Computed values

| crystal | system | theory | remark | O 1s binding energy shift in the initial-state approximation, relative to the O mean in the pristine film [eV] | initial-state contribution to the O 1s binding energy shift, referenced to the same atom with no defect present [eV] |
|---|---|---|---|---|---|
| In-Ga-Zn oxide (amorphous, 2:1:3 metal atomic ratio) | O atom (bonded to 1 In and 4 Zn; 3.72 Å from the defect) at an O vacancy (charge +2; the missing O was bonded to 2 In and 2 Zn; nearest metals Zn at 1.8 Å, In at 2.6 Å, Zn at 2.6 Å, In at 2.7 Å and In at 3.4 Å) | r²SCAN | not checked against measurements; a learned potential made the glass; includes a lasting rearrangement of the glass; without the cell's charged background, about 0.2 eV higher per unit of positive charge; with the core hole its sign may differ | 0.39 | -0.38 |
| amorphous indium zinc oxide with an atomic In:Zn ratio of 5:1 | O atom (bonded to 3 In and 1 Zn; 3.55 Å from the defect) at an O vacancy (charge 0; the missing O was bonded to 3 In; nearest metals In at 1.6 Å, In at 1.7 Å, In at 2.0 Å and In at 3.8 Å) | r²SCAN | not checked against measurements; a learned potential made the glass; with the core hole its sign may differ | 0.06 | 0.11 |
| In-Ga-Zn oxide (amorphous, 1:1:4 metal atomic ratio) | O atom (bonded to 1 In, 2 Ga and 1 Zn; to 1 In, 1 Ga and 1 Zn without the defect; 3.21 Å from the defect) at an O vacancy with one H 4.2 Å away (charge -1; as H on metal; the missing O was bonded to 1 In and 3 Zn; the metals nearest to the vacant site are Ga at 1.5 Å, In at 1.8 Å, Zn at 2.5 Å, Zn at 2.6 Å and Zn at 3.3 Å) | r²SCAN | not checked against measurements; a learned potential made the glass; metals trap two of the electrons, and in HSE06 such forms are almost never as stable as charge +1; without the cell's charged background, about 0.2 eV higher per unit of positive charge; with the core hole its sign may differ | 0.09 | 0.00 |
| amorphous In-Ga-Zn oxide (In:Ga:Zn = 2:1:1) | O atom (bonded to 2 In and 1 Ga; 3.51 Å from the defect) at an O vacancy holding two H (charge 0; as two H on metals; the missing O was bonded to 3 In; nearest metals In at 1.9 Å, In at 2.1 Å, In at 2.3 Å, In at 3.1 Å and Ga at 3.4 Å) | r²SCAN | not checked against measurements; a learned potential made the glass; with the core hole its sign may differ | -0.07 | 0.03 |
| In-Ga-Zn oxide (amorphous, 3:1:1 metal atomic ratio) | O atom (bonded to 1 In, 1 Ga and 2 Zn; 2.57 Å from the defect) at an O vacancy holding two H (charge +2; as one H on metal and a hydroxyl; the missing O was bonded to 2 In and 1 Ga; nearest metals Ga at 1.7 Å, In at 2.3 Å, In at 2.9 Å, In at 3.3 Å and Zn at 3.4 Å) | r²SCAN | not checked against measurements; a learned potential made the glass; includes a lasting rearrangement of the glass; without the cell's charged background, about 0.2 eV higher per unit of positive charge; with the core hole its sign may differ | 0.36 | 0.16 |
| amorphous In-Ga oxide (In:Ga = 1:5) | O atom (bonded to 3 Ga; 2.69 Å from the defect) at an O vacancy with one H 3.0 Å away (charge -1; as H on metal; the missing O was bonded to 3 Ga; the metals nearest to the vacant site are Ga at 1.4 Å, Ga at 1.7 Å, Ga at 2.2 Å, Ga at 3.5 Å and Ga at 3.5 Å) | r²SCAN | not checked against measurements; a learned potential made the glass; metals trap two of the electrons, and in HSE06 such forms are almost never as stable as charge +1; includes a lasting rearrangement of the glass; without the cell's charged background, about 0.2 eV higher per unit of positive charge; with the core hole its sign may differ | -0.02 | -0.10 |
| amorphous gallium zinc oxide with an atomic Ga:Zn ratio of 5:1 | O atom (of a hydroxyl; neighbours Ga at 1.88 Å (which has 5 O), Ga at 2.07 Å (5 O); H at 0.989 Å; 0.99 Å from the defect) at interstitial H (charge -1; as a hydroxyl; nearest metals Ga at 2.3 Å, Ga at 2.6 Å, Ga at 2.7 Å, Zn at 3.0 Å and Ga at 3.2 Å) | r²SCAN | not checked against measurements; a learned potential made the glass; metals trap two of the electrons; includes a lasting rearrangement of the glass; without the cell's charged background, about 0.2 eV higher per unit of positive charge; with the core hole its sign may differ | 0.16 | 0.12 |
| amorphous gallium zinc oxide with an atomic Ga:Zn ratio of 2:1 | O atom (bonded to 2 Ga and 1 Zn; 2.59 Å from the defect) at an O vacancy with one H 2.5 Å away (charge -1; as H on metal; the missing O was bonded to 2 Ga and 2 Zn; the metals nearest to the vacant site are Zn at 1.6 Å, Ga at 2.1 Å, Ga at 2.2 Å, Zn at 2.4 Å and Ga at 3.6 Å) | r²SCAN | not checked against measurements; a learned potential made the glass; metals trap two of the electrons; without the cell's charged background, about 0.2 eV higher per unit of positive charge; with the core hole its sign may differ | 0.38 | 0.13 |